{"formula": "o-HfO2", "sg": "Pca2_1, #29", "case": "silicon replacing oxygen, 4a site, nearest neighbours 3 Hf + 1 O, d_avg = 2.21 Å", "xc": "HSE06", "remark": "the host's gap may be too narrow", "(+2/0) CTL above the VBM [eV]": 4.02, "(+2/0) CTL below the CBM [eV]": 2.06, "(0/-2) CTL above the VBM [eV]": 4.69, "(0/-2) CTL below the CBM [eV]": 1.38}
{"formula": "NH2/NH-terminated amorphous Si3N4 (4.3 NH2/nm², 4.3 NH/nm²)", "case": "reaction NH2* + pyrrole → NC4H4* + NH3, 1.16 nm² supercell", "xc": "r²SCAN+rVV10", "remark": "not checked against measurements; its edge-sharing tetrahedra may be unusually reactive; one patch of a glass that a learned potential made; the slab has a lower form", "final-state energy with products adsorbed, relative to reactants at infinite separation [eV]": -0.55, "overall reaction energy, separated reactants to separated products [eV]": -0.33, "energy required to desorb the gaseous product [eV]": 0.22}
{"formula": "CaNi2Si2", "sg": "I4/mmm, #139", "case": "(101)-oriented single crystal, current in the (101) plane at 90° to [010], completely diffuse boundary scattering at the surfaces", "xc": "r²SCAN + a Boltzmann size-effect model", "remark": "not checked against measurements; its bulk resistivity comes from a calculation that missed its lab check", "film resistivity ρ at t = 5 nm, T = 295 K [μΩ·cm]": 22.5, "film resistivity ρ at t = 10 nm, T = 295 K [μΩ·cm]": 17.3, "film resistivity ρ at t = 20 nm, T = 295 K [μΩ·cm]": 14.6}
{"formula": "isolated neutral Rh–Bi atom pair", "case": "lowest potential curve found, separated-atom asymptote set to zero", "xc": "scalar-relativistic r²SCAN", "remark": "not checked against measurements; lacks spin-orbit coupling, which matters here", "V(r = 1.2 Å) [eV]": 134.7, "V(r = 1.3 Å) [eV]": 87.39, "V(r = 1.4 Å) [eV]": 56.43, "V(r = 1.5 Å) [eV]": 35.75, "V(r = 1.6 Å) [eV]": 21.89, "V(r = 1.8 Å) [eV]": 6.810}